Relaxed structures from a DFT study of these cases:
- HfCl4 adsorbed on a full inhibitor layer of butanethiol (bound by BuSH → C4H9S* + ½ H2; 5.7 per nm²) on bare Ir(111)
- the reaction [C4H9S]* + HfCl4 → Cl* + [C4H9S]HfCl3 at a full inhibitor layer of butanethiol (bound by BuSH → C4H9S* + ½ H2; 5.7 per nm²) on bare Ir(111)
- HfCl4 adsorbed on a full inhibitor layer of butanethiol (bound by BuSH → C4H9S* + ½ H2; 5.7 per nm²), less one molecule per cell, on bare Ir(111)
- the reaction HfCl4 → HfCl3* + Cl* at a full inhibitor layer of butanethiol (bound by BuSH → C4H9S* + ½ H2; 5.7 per nm²), less one molecule per cell, on bare Ir(111)
- the reaction [C4H9S]* + HfCl4 → Cl* + [C4H9S]HfCl3 at a full inhibitor layer of butanethiol (bound by BuSH → C4H9S* + ½ H2; 5.7 per nm²), less one molecule per cell, on bare Ir(111)

They can include metastable forms and reference structures, such as a clean host or a free molecule. Learned potentials proposed many of the starting structures, and made any amorphous part.

A slab (C32Cl4H72HfIr100S8), relaxed in r2SCAN+rVV10 with the first 50 atoms held:
217
Lattice="13.5546 0 0 -6.7773 11.7386 0 0 0 30" pbc="T T F"
Ir 0 1.565 6
Ir 2.711 1.565 6
Ir 5.422 1.565 6
Ir 8.133 1.565 6
Ir 10.844 1.565 6
Ir -1.355 3.913 6
Ir 1.356 3.913 6
Ir 4.066 3.913 6
Ir 6.777 3.913 6
Ir 9.488 3.913 6
Ir -2.711 6.261 6
Ir 0 6.261 6
Ir 2.711 6.261 6
Ir 5.422 6.261 6
Ir 8.133 6.261 6
Ir -4.066 8.608 6
Ir -1.355 8.608 6
Ir 1.356 8.608 6
Ir 4.066 8.608 6
Ir 6.777 8.608 6
Ir -5.422 10.956 6
Ir -2.711 10.956 6
Ir 0 10.956 6
Ir 2.711 10.956 6
Ir 5.422 10.956 6
Ir 1.355 0.783 8.213
Ir 4.066 0.783 8.213
Ir 6.777 0.783 8.213
Ir 9.488 0.783 8.213
Ir 12.199 0.783 8.213
Ir 0 3.13 8.213
Ir 2.711 3.13 8.213
Ir 5.422 3.13 8.213
Ir 8.133 3.13 8.213
Ir 10.844 3.13 8.213
Ir -1.356 5.478 8.213
Ir 1.355 5.478 8.213
Ir 4.066 5.478 8.213
Ir 6.777 5.478 8.213
Ir 9.488 5.478 8.213
Ir -2.711 7.826 8.213
Ir 0 7.826 8.213
Ir 2.711 7.826 8.213
Ir 5.422 7.826 8.213
Ir 8.133 7.826 8.213
Ir -4.066 10.174 8.213
Ir -1.355 10.174 8.213
Ir 1.355 10.174 8.213
Ir 4.066 10.174 8.213
Ir 6.777 10.174 8.213
Ir 0.009 0.002 10.386
Ir 8.13 0.008 10.37
Ir 10.829 0.016 10.427
Ir -1.353 2.348 10.371
Ir 1.348 2.349 10.378
Ir 4.069 2.342 10.4
Ir 6.787 2.348 10.377
Ir 9.502 2.338 10.415
Ir 0.026 4.696 10.423
Ir 2.73 4.704 10.377
Ir 5.439 4.689 10.387
Ir 8.138 4.7 10.423
Ir 10.847 4.685 10.36
Ir -4.064 7.04 10.373
Ir -1.345 7.042 10.378
Ir 1.368 7.049 10.384
Ir 6.779 7.035 10.397
Ir 4.073 7.05 10.36
Ir -5.407 9.404 10.403
Ir -2.709 9.376 10.442
Ir -0.005 9.402 10.404
Ir 2.715 9.401 10.398
Ir 5.415 9.397 10.412
Ir 2.74 0.014 10.466
Ir 5.417 0.02 10.481
Ir 0.015 1.59 12.528
Ir 8.113 1.563 12.534
Ir -1.319 3.938 12.539
Ir 4.077 3.931 12.51
Ir -2.703 6.234 12.506
Ir 1.359 8.61 12.511
Ir 6.747 8.642 12.512
Ir 1.365 3.931 12.603
Ir 6.775 3.936 12.587
Ir 9.482 3.926 12.594
Ir 0.008 6.232 12.633
Ir 8.14 6.247 12.637
Ir 2.721 6.265 12.591
Ir 5.438 6.26 12.588
Ir -1.35 8.54 12.625
Ir -4.091 8.573 12.629
Ir 4.066 8.642 12.624
Ir -5.41 10.944 12.618
Ir 2.68 10.943 12.647
Ir 5.427 10.939 12.579
Ir 0.005 10.958 12.638
Ir -2.673 10.932 12.671
Ir 2.672 1.565 12.76
Ir 5.387 1.587 12.875
Ir 10.799 1.569 12.856
S 3.988 7.083 14.317
S 12.191 0.525 14.404
S 6.391 2.871 14.538
S 10.524 3.225 14.488
S -0.473 7.414 14.549
S 1.329 11.339 14.498
S 2.202 3.035 14.624
S 8.792 7.356 14.56
H -2.503 6.137 14.934
H 6.849 8.766 14.91
Cl -5.377 11.113 15.002
Hf 3.643 0.639 15.23
H 5.226 4.863 15.218
Cl -2.427 10.099 15.215
H -0.106 3.359 15.253
C -1.628 6.37 15.55
C 7.352 7.997 15.514
H 6.666 7.149 15.598
H 8.545 2.5 15.697
C 5.439 3.924 15.73
H -1.076 5.436 15.693
H 2.027 7.064 15.7
H 1.734 9.251 15.666
C 0.76 2.975 15.794
H 5.139 10.315 15.751
C 3.071 6.812 15.912
H 0.088 9.875 15.884
C 1.146 10.138 15.902
C 4.818 11.346 15.918
H 3.729 11.381 15.882
C 9.601 2.592 15.957
H 4.496 3.427 15.956
H 0.594 1.935 16.06
H 3.14 5.731 16.063
H 9.998 1.597 16.151
Cl 5.606 0.923 16.65
H -2.56 7.925 16.716
H 1.092 4.878 16.753
H 7.025 4.883 16.834
H -4.829 9.063 16.796
C -2.03 6.982 16.876
C 7.774 8.529 16.879
H 3.571 8.668 16.878
H 13.307 0.218 17.04
C 1.138 3.813 17.008
C 6.27 4.105 16.992
H 9.315 4.467 16.967
H 8.164 0.163 17.105
C 9.872 3.534 17.115
H 10.934 3.81 17.112
C 3.657 7.593 17.068
C 12.219 0.217 17.159
H 6.804 3.177 17.202
H 4.729 7.381 17.159
H 7.045 9.287 17.191
C 1.524 10.821 17.214
H 11.92 1.268 17.255
H 2.175 3.596 17.286
H -2.752 6.298 17.338
Cl 2.565 0.886 17.435
H -0.169 7.91 17.393
H 2.582 10.66 17.428
H 8.584 6.688 17.643
C -0.86 7.181 17.827
H -0.307 6.24 17.903
H -0.769 3.856 18.023
H 4.906 5.403 18.037
H 6.897 6.952 18.04
C 7.867 7.456 17.954
H -0.362 10.368 18.13
C 0.254 3.512 18.216
H 4.591 3.688 18.25
C 5.391 4.436 18.194
H 0.204 2.428 18.341
H 1.882 7.466 18.272
H 5.305 10.136 18.3
C 2.946 7.232 18.372
C 0.696 10.36 18.41
C 5.105 11.204 18.445
H 8.469 2.66 18.499
C 9.53 2.926 18.47
H 2.998 6.149 18.52
H 10.08 1.985 18.592
H 0.95 9.327 18.664
H 4.036 11.288 18.661
C -1.299 7.634 19.211
H -4.326 8.556 19.227
H -1.806 8.6 19.165
C 8.27 8.038 19.3
H 7.356 0.535 19.403
H 0.85 5.224 19.427
H -6.575 11.658 19.435
C 0.784 4.136 19.5
C 6.159 4.451 19.508
H 9.349 4.829 19.493
H 6.983 5.168 19.481
H 3.424 9.032 19.484
C 9.868 3.874 19.613
H 10.941 4.083 19.64
C 3.529 7.949 19.58
H 7.531 8.767 19.644
C 0.906 11.254 19.623
C 5.907 11.721 19.632
H 6.582 3.466 19.72
H 1.785 3.756 19.719
H -1.993 6.913 19.653
H 4.595 7.727 19.69
H 12.446 1.03 19.837
H -0.45 7.738 19.891
H 1.96 11.296 19.913
H 8.362 7.268 20.069
H 5.51 4.72 20.344
H 0.143 3.899 20.351
H 3.027 7.646 20.501
H 0.337 10.898 20.483
H 5.69 11.148 20.536
H 9.581 3.458 20.581

A slab (C32Cl4H72HfIr100S8), relaxed in r2SCAN+rVV10 with the first 50 atoms held:
217
Lattice="13.5546 0 0 -6.7773 11.7386 0 0 0 30" pbc="T T F"
Ir 0 1.565 6
Ir 2.711 1.565 6
Ir 5.422 1.565 6
Ir 8.133 1.565 6
Ir 10.844 1.565 6
Ir -1.355 3.913 6
Ir 1.356 3.913 6
Ir 4.066 3.913 6
Ir 6.777 3.913 6
Ir 9.488 3.913 6
Ir -2.711 6.261 6
Ir 0 6.261 6
Ir 2.711 6.261 6
Ir 5.422 6.261 6
Ir 8.133 6.261 6
Ir -4.066 8.608 6
Ir -1.355 8.608 6
Ir 1.356 8.608 6
Ir 4.066 8.608 6
Ir 6.777 8.608 6
Ir -5.422 10.956 6
Ir -2.711 10.956 6
Ir 0 10.956 6
Ir 2.711 10.956 6
Ir 5.422 10.956 6
Ir 1.355 0.783 8.213
Ir 4.066 0.783 8.213
Ir 6.777 0.783 8.213
Ir 9.488 0.783 8.213
Ir 12.199 0.783 8.213
Ir 0 3.13 8.213
Ir 2.711 3.13 8.213
Ir 5.422 3.13 8.213
Ir 8.133 3.13 8.213
Ir 10.844 3.13 8.213
Ir -1.356 5.478 8.213
Ir 1.355 5.478 8.213
Ir 4.066 5.478 8.213
Ir 6.777 5.478 8.213
Ir 9.488 5.478 8.213
Ir -2.711 7.826 8.213
Ir 0 7.826 8.213
Ir 2.711 7.826 8.213
Ir 5.422 7.826 8.213
Ir 8.133 7.826 8.213
Ir -4.066 10.174 8.213
Ir -1.355 10.174 8.213
Ir 1.355 10.174 8.213
Ir 4.066 10.174 8.213
Ir 6.777 10.174 8.213
Ir 0.017 0.001 10.392
Ir 2.729 0.015 10.449
Ir 5.43 0.014 10.445
Ir 8.129 0.007 10.38
Ir 10.834 0.015 10.424
Ir -1.351 2.348 10.376
Ir 1.357 2.346 10.397
Ir 4.071 2.337 10.402
Ir 6.786 2.347 10.382
Ir 9.506 2.338 10.419
Ir -2.707 4.691 10.366
Ir 0.013 4.697 10.403
Ir 2.728 4.699 10.376
Ir 5.441 4.69 10.39
Ir 8.138 4.698 10.423
Ir -4.061 7.045 10.38
Ir -1.349 7.048 10.393
Ir 1.366 7.049 10.38
Ir 4.072 7.049 10.357
Ir 6.78 7.034 10.401
Ir -5.404 9.399 10.405
Ir -2.71 9.382 10.446
Ir -0.007 9.401 10.406
Ir 2.714 9.4 10.399
Ir 5.416 9.396 10.413
Ir 0.019 1.583 12.543
Ir 8.126 1.565 12.534
Ir -1.32 3.942 12.531
Ir 4.072 3.926 12.507
Ir -2.701 6.241 12.524
Ir 1.357 8.608 12.51
Ir 6.751 8.642 12.512
Ir 1.353 3.935 12.593
Ir 6.775 3.943 12.6
Ir 9.485 3.93 12.601
Ir 0.004 6.234 12.613
Ir 8.147 6.25 12.626
Ir 2.713 6.264 12.581
Ir 5.436 6.256 12.598
Ir 4.068 8.64 12.623
Ir -5.402 10.942 12.623
Ir 2.686 10.942 12.636
Ir 5.428 10.937 12.58
Ir -2.686 10.951 12.628
Ir -4.076 8.582 12.661
Ir -1.37 8.576 12.671
Ir -0.005 10.955 12.675
Ir 2.686 1.564 12.802
Ir 5.405 1.576 12.759
Ir 10.802 1.579 12.867
S 3.994 7.043 14.296
S 12.201 0.522 14.401
S 6.369 2.776 14.493
S 2.205 3.074 14.533
S 10.505 3.231 14.514
S -0.388 7.442 14.509
S 1.386 11.269 14.512
S 8.808 7.318 14.564
H 6.779 8.61 14.905
Cl -5.404 10.952 15.026
H -0.102 3.187 15.243
Hf -2.944 11.64 15.229
H 5.055 4.605 15.345
H 6.664 6.945 15.486
C 7.295 7.839 15.497
H 1.88 9.121 15.493
H -1.235 5.454 15.569
H -2.44 6.761 15.616
H 8.49 2.565 15.69
C 0.817 2.879 15.742
C 5.355 3.645 15.769
C -1.387 6.517 15.768
H 2.126 7.04 15.787
H 0.226 9.669 15.817
C 1.274 9.963 15.827
H 5.138 10.338 15.774
C 3.159 6.704 15.921
H 3.735 11.415 15.898
C 4.824 11.374 15.928
H 0.768 1.823 15.996
C 9.549 2.575 15.95
H 4.469 3.038 15.952
H 3.157 5.613 15.998
H 9.875 1.544 16.081
Cl -2.689 9.499 16.219
Cl 5.851 0.498 16.396
H 0.995 4.794 16.703
C 1.156 3.739 16.949
H 6.981 4.52 16.89
C 7.578 8.313 16.911
H 3.921 8.454 16.908
H -5.158 9.034 16.913
C 6.187 3.777 17.033
H 13.316 0.238 17.052
H 9.39 4.397 17.088
C -0.899 6.957 17.141
H 4.906 7.019 17.122
C 3.87 7.372 17.075
C 12.226 0.257 17.161
Cl 2.832 0.964 17.216
H 11.942 1.313 17.233
H 6.675 2.82 17.228
C 9.877 3.418 17.169
H 2.219 3.626 17.187
H 10.954 3.619 17.188
H -0.836 8.045 17.153
C 1.682 10.503 17.198
H 1.672 11.6 17.187
H 0.116 6.585 17.319
H 6.69 8.858 17.26
H 2.709 10.205 17.422
H 8.695 6.571 17.483
C 7.882 7.185 17.887
H -0.717 3.493 17.989
H 7.011 6.523 17.961
H -2.853 6.754 17.992
H 4.873 5.114 18.087
H -0.264 10.299 18.08
C 0.352 3.349 18.183
C 5.323 4.13 18.238
H 4.496 3.412 18.292
C -1.822 6.523 18.275
C 0.767 10.033 18.327
H 5.293 10.201 18.329
H 0.496 2.281 18.362
H -1.772 5.439 18.405
C 3.167 7.08 18.399
H 2.168 7.525 18.378
H 0.795 8.943 18.396
H 9.962 1.751 18.521
H 8.4 2.535 18.466
C 9.476 2.732 18.471
H 3.011 6 18.494
C 5.081 11.269 18.452
H 4.006 11.35 18.635
H -4.421 8.361 19.202
H 0.674 5.21 19.253
C 8.256 7.714 19.264
C 0.771 4.135 19.416
C 6.097 4.114 19.549
H 6.956 4.79 19.514
H -1.642 8.307 19.483
H 4.081 8.68 19.543
H -6.628 11.726 19.493
H 9.416 4.554 19.647
H 4.941 7.142 19.643
C -1.493 7.229 19.584
C 3.947 7.598 19.599
H 1.104 11.734 19.623
C 12.625 0.068 19.652
C 9.851 3.553 19.698
H 1.815 3.927 19.664
H 7.439 8.306 19.686
C 1.155 10.642 19.666
H 12.392 1.123 19.823
H 6.474 3.111 19.764
H 10.935 3.671 19.773
H -0.452 7.066 19.878
H 8.479 6.907 19.965
H 2.174 10.367 19.952
H 0.164 3.874 20.286
H 5.467 4.418 20.387
H -2.128 6.875 20.398
H 3.433 7.373 20.535
H 0.486 10.31 20.462
H 9.5 3.08 20.617
H 5.596 11.258 20.561

A slab (C32H72Ir100S8), relaxed in r2SCAN+rVV10 with the first 50 atoms held:
212
Lattice="13.5546 0 0 -6.7773 11.7386 0 0 0 27.5" pbc="T T F"
Ir 0 1.565 6
Ir 2.711 1.565 6
Ir 5.422 1.565 6
Ir 8.133 1.565 6
Ir 10.844 1.565 6
Ir -1.355 3.913 6
Ir 1.356 3.913 6
Ir 4.066 3.913 6
Ir 6.777 3.913 6
Ir 9.488 3.913 6
Ir -2.711 6.261 6
Ir 0 6.261 6
Ir 2.711 6.261 6
Ir 5.422 6.261 6
Ir 8.133 6.261 6
Ir -4.066 8.608 6
Ir -1.355 8.608 6
Ir 1.356 8.608 6
Ir 4.066 8.608 6
Ir 6.777 8.608 6
Ir -5.422 10.956 6
Ir -2.711 10.956 6
Ir 0 10.956 6
Ir 2.711 10.956 6
Ir 5.422 10.956 6
Ir 1.355 0.783 8.213
Ir 4.066 0.783 8.213
Ir 6.777 0.783 8.213
Ir 9.488 0.783 8.213
Ir 12.199 0.783 8.213
Ir 0 3.13 8.213
Ir 2.711 3.13 8.213
Ir 5.422 3.13 8.213
Ir 8.133 3.13 8.213
Ir 10.844 3.13 8.213
Ir -1.356 5.478 8.213
Ir 1.355 5.478 8.213
Ir 4.066 5.478 8.213
Ir 6.777 5.478 8.213
Ir 9.488 5.478 8.213
Ir -2.711 7.826 8.213
Ir 0 7.826 8.213
Ir 2.711 7.826 8.213
Ir 5.422 7.826 8.213
Ir 8.133 7.826 8.213
Ir -4.066 10.174 8.213
Ir -1.355 10.174 8.213
Ir 1.355 10.174 8.213
Ir 4.066 10.174 8.213
Ir 6.777 10.174 8.213
Ir 0.003 0.005 10.373
Ir 2.725 0.013 10.41
Ir 5.43 0.01 10.433
Ir 8.136 0.007 10.372
Ir 10.833 0.015 10.442
Ir -1.354 2.348 10.377
Ir 4.073 2.348 10.39
Ir 9.509 2.343 10.415
Ir 1.364 2.353 10.385
Ir 6.787 2.35 10.384
Ir -2.705 4.689 10.375
Ir 0.016 4.7 10.415
Ir 2.723 4.703 10.383
Ir 5.444 4.69 10.393
Ir -4.063 7.041 10.385
Ir -1.351 7.043 10.389
Ir 1.367 7.049 10.385
Ir 4.073 7.05 10.367
Ir 6.78 7.034 10.406
Ir -5.408 9.392 10.381
Ir -2.707 9.385 10.438
Ir -0.003 9.398 10.403
Ir 2.715 9.399 10.4
Ir 5.412 9.398 10.418
Ir 8.133 4.702 10.451
Ir 0.019 1.568 12.524
Ir 8.14 1.568 12.529
Ir -1.316 3.935 12.546
Ir 4.072 3.935 12.507
Ir -2.703 6.244 12.525
Ir 1.357 8.611 12.513
Ir 6.763 8.658 12.515
Ir 1.34 3.929 12.63
Ir 6.775 3.923 12.645
Ir 9.493 3.922 12.618
Ir -0.002 6.241 12.624
Ir 2.724 6.264 12.596
Ir 5.445 6.257 12.598
Ir 4.069 8.628 12.631
Ir 2.678 10.94 12.641
Ir 5.442 10.941 12.599
Ir -5.4 10.956 12.552
Ir -2.72 10.961 12.575
Ir -0.028 10.961 12.632
Ir 2.677 1.545 12.667
Ir 5.402 1.567 12.655
Ir 8.147 6.261 12.655
Ir -4.078 8.622 12.675
Ir -1.383 8.595 12.665
Ir 10.84 1.549 12.909
S 3.981 7.071 14.357
S 12.121 0.355 14.537
S 6.292 2.655 14.519
S 2.271 2.943 14.492
S 10.544 3.229 14.518
S -0.413 7.501 14.498
S 1.289 11.371 14.471
S 8.801 7.427 14.571
H 7.119 9.126 14.949
H 0.038 2.54 15.37
H 4.898 4.434 15.412
H -2.469 6.488 15.371
H 6.57 7.518 15.47
C 7.407 8.222 15.497
H 1.92 7.1 15.616
H 8.524 2.547 15.684
C -1.44 6.574 15.726
H 0.096 9.697 15.724
H 4.757 10.053 15.654
C 1.043 2.426 15.778
C 5.262 3.481 15.803
H -1 5.572 15.755
H 2.901 5.653 15.927
C 2.924 6.746 15.866
C 1.021 10.238 15.916
C 4.548 11.1 15.891
H 3.469 11.25 15.853
H 1.226 1.366 15.974
C 9.581 2.57 15.954
H 4.407 2.829 15.987
H 1.846 9.522 15.951
H 9.923 1.544 16.089
H 1.037 4.333 16.769
H 6.978 4.286 16.827
C 7.824 8.547 16.922
H -4.763 9.065 16.916
H 6.897 0.092 17.033
C 1.262 3.287 17.012
C 6.116 3.643 17.048
H -1.886 8.23 17.023
H 9.396 4.394 17.08
C -1.333 7.283 17.064
C 3.49 7.383 17.116
H 3.402 8.473 17.052
H 6.262 11.474 17.127
C 9.89 3.42 17.173
H 10.966 3.632 17.2
H 4.565 7.17 17.192
H -0.282 7.549 17.241
C 0.928 11.1 17.164
C 5.17 11.549 17.201
H 6.521 2.664 17.331
H 2.322 3.261 17.295
H 7.097 9.259 17.336
H 1.844 11.691 17.281
H 11.736 0.876 17.358
H 8.601 6.604 17.408
H 6.912 6.825 17.818
C 7.889 7.324 17.828
H -0.643 2.929 17.948
H 4.966 5.218 17.943
H -2.902 6.261 18.131
C 0.419 2.846 18.205
C 5.329 4.223 18.218
H -1.352 5.454 18.187
C -1.828 6.441 18.234
H 1.719 7.144 18.316
H 4.966 9.7 18.281
H 0.6 1.784 18.402
H 4.436 3.611 18.392
H 2.81 5.78 18.376
C 2.78 6.874 18.37
H -0.274 9.775 18.36
C 0.691 10.286 18.432
C 4.691 10.753 18.41
H 9.96 1.757 18.531
H 8.409 2.564 18.488
C 9.488 2.746 18.481
H 1.449 9.497 18.501
H 3.596 10.776 18.454
H 0.531 4.725 19.289
H 7.058 4.896 19.335
C 8.274 7.683 19.256
H -4.322 8.207 19.278
C 0.718 3.661 19.456
C 6.151 4.308 19.496
H 6.763 0.211 19.632
C -1.528 7.087 19.579
H -1.966 8.087 19.643
H 1.766 3.555 19.748
C 9.888 3.564 19.701
H 10.973 3.703 19.737
H 9.434 4.558 19.674
H -0.45 7.196 19.727
H 4.46 7.174 19.707
C 3.393 7.413 19.656
H 7.526 8.343 19.705
H 3.296 8.5 19.72
C 0.73 11.15 19.686
H 6.366 11.222 19.702
C 5.275 11.279 19.714
H 6.46 3.315 19.832
H 1.709 11.623 19.804
H 11.78 0.589 19.87
H 8.364 6.801 19.893
H 0.103 3.343 20.301
H 5.589 4.775 20.308
H -1.923 6.496 20.408
H 2.913 6.982 20.537
H 9.579 3.08 20.63
H 0.529 10.564 20.585
H 4.919 10.709 20.574

A slab (C32H72Ir100S8), relaxed in r2SCAN+rVV10 with the first 50 atoms held:
212
Lattice="13.5546 0 0 -6.7773 11.7386 0 0 0 27.5" pbc="T T F"
Ir 0 1.565 6
Ir 2.711 1.565 6
Ir 5.422 1.565 6
Ir 8.133 1.565 6
Ir 10.844 1.565 6
Ir -1.355 3.913 6
Ir 1.356 3.913 6
Ir 4.066 3.913 6
Ir 6.777 3.913 6
Ir 9.488 3.913 6
Ir -2.711 6.261 6
Ir 0 6.261 6
Ir 2.711 6.261 6
Ir 5.422 6.261 6
Ir 8.133 6.261 6
Ir -4.066 8.608 6
Ir -1.355 8.608 6
Ir 1.356 8.608 6
Ir 4.066 8.608 6
Ir 6.777 8.608 6
Ir -5.422 10.956 6
Ir -2.711 10.956 6
Ir 0 10.956 6
Ir 2.711 10.956 6
Ir 5.422 10.956 6
Ir 1.355 0.783 8.213
Ir 4.066 0.783 8.213
Ir 6.777 0.783 8.213
Ir 9.488 0.783 8.213
Ir 12.199 0.783 8.213
Ir 0 3.13 8.213
Ir 2.711 3.13 8.213
Ir 5.422 3.13 8.213
Ir 8.133 3.13 8.213
Ir 10.844 3.13 8.213
Ir -1.356 5.478 8.213
Ir 1.355 5.478 8.213
Ir 4.066 5.478 8.213
Ir 6.777 5.478 8.213
Ir 9.488 5.478 8.213
Ir -2.711 7.826 8.213
Ir 0 7.826 8.213
Ir 2.711 7.826 8.213
Ir 5.422 7.826 8.213
Ir 8.133 7.826 8.213
Ir -4.066 10.174 8.213
Ir -1.355 10.174 8.213
Ir 1.355 10.174 8.213
Ir 4.066 10.174 8.213
Ir 6.777 10.174 8.213
Ir 0.004 0.003 10.379
Ir 2.711 0.013 10.41
Ir 5.418 0.02 10.407
Ir 10.854 0.001 10.422
Ir -1.349 2.348 10.394
Ir 4.066 2.345 10.391
Ir 6.791 2.344 10.417
Ir 9.491 2.344 10.387
Ir 1.343 2.35 10.43
Ir -2.706 4.695 10.379
Ir 0.003 4.699 10.44
Ir 2.716 4.708 10.407
Ir 5.431 4.683 10.394
Ir 8.133 4.694 10.443
Ir -4.067 7.043 10.38
Ir -1.35 7.045 10.386
Ir 1.361 7.04 10.389
Ir 4.07 7.048 10.382
Ir 6.786 7.036 10.371
Ir -5.408 9.392 10.385
Ir -2.712 9.385 10.435
Ir 0 9.385 10.374
Ir 2.726 9.399 10.41
Ir 5.42 9.395 10.409
Ir 1.363 11.736 10.384
Ir 4.084 3.957 12.531
Ir 5.46 6.248 12.542
Ir -2.716 6.256 12.52
Ir 6.758 8.614 12.506
Ir 1.349 8.651 12.511
Ir -0.044 10.931 12.522
Ir -0.009 1.536 12.636
Ir 8.136 1.491 12.606
Ir 10.831 1.565 12.561
Ir 1.339 3.939 12.627
Ir 9.49 3.923 12.584
Ir -1.327 3.97 12.62
Ir 0.006 6.27 12.644
Ir 2.732 6.28 12.64
Ir 8.133 6.264 12.65
Ir 4.085 8.608 12.649
Ir -5.381 10.942 12.557
Ir 5.44 10.928 12.623
Ir -2.712 10.968 12.574
Ir 2.705 1.545 12.657
Ir 5.42 1.561 12.677
Ir 6.79 3.921 12.652
Ir -4.073 8.618 12.669
Ir -1.377 8.607 12.662
Ir 2.68 10.929 12.666
S 10.829 3.192 14.339
S 2.445 3.035 14.413
S 13.25 0.08 14.48
S 3.734 7.248 14.494
S -0.426 7.577 14.514
S 8.821 0.337 14.577
S 6.311 2.701 14.56
S 8.787 7.418 14.561
H 6.978 9.002 14.945
H 6.478 0.01 15.059
H -2.438 6.361 15.119
H 2.13 8.865 15.247
H 0.618 10.27 15.359
H 0.338 2.673 15.544
H 4.787 4.399 15.479
H 6.596 7.373 15.536
C 7.371 8.145 15.505
C 0.62 11.352 15.501
H 11.361 1.07 15.641
H 9.455 4.695 15.638
C -1.521 6.629 15.651
C 2.632 8.037 15.747
H 4.613 11.054 15.741
H 9.011 2.988 15.847
C 9.846 3.696 15.849
H -0.958 5.71 15.843
C 12 0.213 15.853
C 1.372 2.712 15.891
C 5.274 3.502 15.863
H 1.887 7.287 16.018
H 4.504 2.766 16.111
H 1.671 1.726 16.26
H 1.253 4.762 16.523
H 4.256 9.14 16.621
H -2.378 8.299 16.702
H -4.839 9.193 16.818
C 1.615 3.805 16.92
H 6.791 4.659 16.864
C -1.805 7.392 16.932
C 7.831 8.548 16.895
C 7.486 0 16.972
C 3.437 8.489 16.95
H 5.442 0.612 17.144
H 7.865 1.025 17.058
C 10.674 3.63 17.114
C 6.165 3.781 17.067
H 2.692 3.928 17.077
H -2.12 4.418 17.098
C 12.658 0.289 17.216
H 11.218 2.681 17.157
H 6.856 2.942 17.212
H 4.714 6.782 17.18
H 0.014 8.517 17.208
H -0.408 1.258 17.343
H 8.832 6.695 17.282
H 6.675 11.275 17.29
H 7.043 9.161 17.352
H -1.08 10.655 17.482
H 1.434 11.1 17.49
H -2.459 6.765 17.553
H 2.782 9.109 17.579
C -0.656 11.651 17.647
C -0.551 7.739 17.731
H 0.104 6.859 17.752
C 3.995 7.345 17.785
C 8.117 7.35 17.79
H 7.193 6.771 17.896
H 3.18 6.648 18.019
H -0.134 3.475 18.142
H 4.648 4.791 18.222
H 4.38 10.851 18.216
H 10.866 0.834 18.29
C 0.954 3.499 18.263
H 9.176 4.664 18.27
C 11.657 0.077 18.35
H 9.128 2.922 18.427
C 9.812 3.777 18.364
C 5.366 3.977 18.353
H 4.771 3.072 18.536
H 1.248 2.491 18.579
H 5.468 8.52 18.86
C 6.185 0.22 19.135
H 1.059 5.515 19.073
C 4.651 7.825 19.072
H -3.979 8.309 19.072
C 8.648 7.738 19.161
C -0.86 8.18 19.154
H -1.51 9.058 19.164
H 6.589 1.221 19.307
C 1.335 4.495 19.351
H 6.825 5.179 19.422
H 2.414 4.483 19.528
H 5.197 0.177 19.6
C 10.648 3.873 19.633
C 6.25 4.261 19.561
H -2.244 4.743 19.596
H 5.064 6.995 19.65
C 12.324 0.125 19.718
H 6.967 3.452 19.724
H -1.372 7.387 19.706
H 3.931 8.349 19.706
H 0.05 8.436 19.702
H 7.927 8.358 19.702
H 0.053 11.248 19.656
H 11.276 2.986 19.757
H 8.857 6.859 19.776
H 6.295 11.072 19.812
H 12.837 1.078 19.873
H 0.838 4.263 20.295
H 10.021 3.967 20.522
H 5.659 4.37 20.472
H 4.824 11.736 20.526
